Calculated properties

Y3PtZn3 in Imm2 was studied in r2SCAN, where its elastic constant C44 equals 33.0 GPa, its elastic constant C55 equals 17.0 GPa and its elastic constant C66 equals 41.3 GPa.

Sn4Pd3Sr2Ge in P-4m2, #115 was studied in r2SCAN, where its free-carrier plasma frequency equals 4.25 eV, its rms Fermi velocity ⟨v_F²⟩^(1/2) equals 6.61 ×10⁵ m/s, its product of resistivity and mean free path equals 19.0 ×10⁻¹⁶ Ω m², its smallest intraband plasma frequency equals 2.25 eV, its ħω_p (max) equals 4.96 eV and its ρ × λ (best axis) equals 14.2 ×10⁻¹⁶ Ω m².

Within r2SCAN, AgLa2C2 in C2/c, #15 is found to have an ε_2^inter(0.5 eV) of 25, an ε_2^inter(0.75 eV) of 25, an ε_2^inter(1 eV) of 24, an ε_2^inter(1.25 eV) of 16, an ε_2^inter(1.5 eV) of 16 and an ε_2^inter(2 eV) of 13.

Within r2SCAN, Ir5RuCr2 in Amm2, #38 is found to have a ΔH_f of -0.19 eV/atom.

Ag8Mg3 in C2/m, #12 was studied in r2SCAN, where its orbital-resolved DOS at E_F for Ag 4d (eV⁻¹ per Ag atom) equals 0.033.

Ga12Au7Ba2 in P-3, #147 was studied in r2SCAN, where its volume equals 20.2 Å^3/atom.

Within r2SCAN, AgTi3C in Pm-3m, #221 is found to have a free-carrier plasma frequency of 2.77 eV, an rms Fermi velocity ⟨v_F²⟩^(1/2) of 3.07 ×10⁵ m/s and a product of resistivity and mean free path of 21.1 ×10⁻¹⁶ Ω m².

Hf4AlBi2 in I4/mcm was studied in r2SCAN, where its Hf 5d PDOS per atom integrated over occupied states equals 3.1, its band center ε_5d − E_F of occupied Hf states equals -1.83 eV, its Al 3p PDOS per atom integrated over occupied states equals 2.4, its band center ε_3p − E_F of occupied Al states equals -2.90 eV, its Bi 6s PDOS per atom integrated over occupied states equals 1.6 and its band center ε_6s − E_F of occupied Bi states equals -11.35 eV.

Within HSE06, IrLiKCl6 in P-31c, #163 is found to have a calculated minimum direct energy gap of 1.28 eV.

Within r2SCAN+U+rVV10, Al3NiNaCl12 in P21/c, #14 is found to have a hole effective mass along the b axis of 17 m_e, a m* of holes at 2° from the a-axis of 30 m_e and a valence-band hole effective mass at an angle of 2° to the reciprocal axis c* of 50 m_e.

Within r2SCAN, tin-119 Mössbauer spectra of Sn2Au2Pd in C2/c, #15 is found to have a Sn IS vs. CaSnO3 or SnO2 of 2.39 mm/s, a Sn quadrupole splitting of -0.75 mm/s, a Sn-site V_zz of 8.58 ×10²¹ V/m² and an electric field gradient asymmetry η at the tin nucleus of 0.55.

Within r2SCAN, AlRh5Sc6 in Immm, #71 is found to have a DOS at E_F of 0.40 per eV per atom.